First-principles data

crystal; case; functional; remark; (+/−) transition level below the conduction band [eV]; energy of the conduction band minimum relative to the (+1/-1) transition level, after any downhill hop at each charge [eV]
H interstitial defect in a low-density amorphous InGaZnO₄ network (5.24 g cm⁻³); mean over sites; HISS; "a learned potential made the glass; not checked against measurements; some of its traps are shallow in r2SCAN, and may ionise in a larger cell"; -0.18; -0.18